DFT results

| Compound | Case | Theory | Remark | Result |
|---|---|---|---|---|
| pristine m-ZrO2(001) | ordered monolayer of the thiol C4H10S (R-SH → RS* + H*, R = butyl, H* on a surface anion), molecular coverage 3.73 nm⁻², 1 per periodic cell | optB88-vdW on rev-vdW-DF2 geometries | not checked against measurements; the surface may rebuild to a lower form | reaction energy per molecule relative to the uncoated surface and gas-phase molecules (negative = favorable) -1.79 eV |
| clean Ir(111) | ordered monolayer of the carboxylic acid C7HF5O2 (R-COOH → RCOO* + ½ H2, R = pentafluorophenyl), molecular coverage 3.14 nm⁻², 2 per periodic cell | optB88-vdW on rev-vdW-DF2 geometries | this kind of calculation missed its lab check; such changes were mostly too negative; noisy by about 0.05 eV | ΔWF upon coating -0.29 eV |
| In-Ga-O in the amorphous phase (In:Ga at. ratio 2:1) | O atom (neighbours Ga at 1.95 Å (which has 5 O), In at 2.13 Å (6 O), In at 2.16 Å (6 O), In at 2.22 Å (6 O)), defect-free, melt-quenched sample 7, broadened by 1 eV, energy scale aligned to the experimental peak of ZnO | LAK with a full core hole on r2SCAN geometries | such values missed their lab check; a learned potential made the glass | X-ray absorption onset E_onset at the O K edge (0.25 Mb criterion) 531.85 eV; intensity-weighted mean energy of the O K-edge absorption (528–548 eV) 538.73 eV; position of the 1st of 3 absorption peaks at the O K edge 534.2 eV; position of the 2nd of 3 oxygen K-edge absorption peaks 538.2 eV; oxygen K-edge NEXAFS peak position (3rd peak out of 3) 541.2 eV |
| In-Ga-O in the amorphous phase (In:Ga at. ratio 1:2) | Ga atom (bonded to 5 O; 2.23 Å from the defect) at an O vacancy (charge +2; the missing O was bonded to 1 In and 2 Ga; nearest metals Ga at 2.1 Å, Ga at 2.2 Å, In at 2.9 Å, In at 3.3 Å and Ga at 3.4 Å) | LAK on r2SCAN geometries | such values missed their lab check; a learned potential made the glass | gallium-71 quadrupolar coupling C_Q 10.7 MHz |